Simulation summary

r2SCAN meta-GGA predicts that an In atom (bonded to 6 O; 2.83 Å from the defect) at interstitial H (charge +1; as a hydroxyl; nearest metals Ga at 2.3 Å, Zn at 2.6 Å, In at 2.8 Å, In at 2.9 Å and In at 3.0 Å) in am-InGaZnO₄ (remark: not checked against measurements; a learned potential made the glass; includes a lasting rearrangement of the glass; without the cell's charged background, about 0.2 eV higher per unit of positive charge; with the core hole its sign may differ) has an initial-state In 1s binding-energy shift (relative to its element's mean in the defect-free film) of -0.26 eV and an initial-state In 1s binding-energy shift (relative to the same atom without the defect) of 0.21 eV.

r2SCAN+rVV10 gives the reaction GaCl(g) → GaCl* (adsorption of a growth species) on clean (11-20)-oriented GaN surface (1.14 nm² cell) (remark: not checked against measurements) an adsorption energy (negative if bound) of -2.12 eV.

r2SCAN meta-GGA gives an H atom (neighbours Ga at 1.68 Å (which has 4 O), Ga at 1.68 Å (4 O); nearest O at 2.39 and 2.55 Å) at an O vacancy holding one H (charge 0; as H on metal; the missing O was bonded to 3 Ga; nearest metals Ga at 1.5 Å, Ga at 2.0 Å, Ga at 2.7 Å, Zn at 2.8 Å and Zn at 3.4 Å) in amorphous Ga-Zn-O with Ga:Zn = 2:1 (remark: a learned potential made the glass; this form is never the stable one in HSE06) a net s spin on the atom (in its PAW sphere) of 0.002 electrons.

PBE0-D3(BJ)//ωB97X-D3(BJ) gives the gas-phase dissociation BF(NH3) → B(NH3) + F (remark: not checked against measurements) a bond dissociation energy at 0 K of 7.01 eV.

HSE06 hybrid DFT gives a Pt_C center in 4H-SiC (on the 2a site with 4 Si neighbours at a mean 1.89 Å) a highest stable charge of 2 e.

HSE06 ΔSCF on r2SCAN geometries gives interstitial H in cubic Sc2O3 in Ia-3 (charge -1, atom: Sc with 6 O at 2.07 to 2.26 Å and 1 H at 2.10 Å, 2.1 Å from the defect) (remark: such values missed their lab check, which had only other elements) a core-level Sc 2p binding-energy shift (relative to the same site in the perfect crystal) of -0.44 eV and a core-level Sc 2p binding-energy shift (relative to the mean over Sc's sites in the perfect crystal) of -0.47 eV.

HSE06 ΔSCF on r2SCAN+rVV10 geometries gives a surface O atom (bonded to 2 Hf; 0.3 Å below the surface's top heavy atom; one of 8 alike) of clean monoclinic HfO₂(001) surface (remark: its lab check passed, but had no case like this; the surface is metastable, as it has a lower form) a core-level O 1s binding energy (from the vacuum level, calibrated to one measured line) of 535.10 eV and a core-level O 1s binding-energy shift (relative to the substrate's own line) of -0.94 eV.

RPBE-D3//r2SCAN+rVV10 predicts that NF3 adsorbed on hydroxylated α-Al2O3(0001), with 15.3 bridging OH per nm² (coverage 0.73 per nm², intact) (remark: not checked against measurements) has an adsorption energy (negative if bound) of -0.17 eV.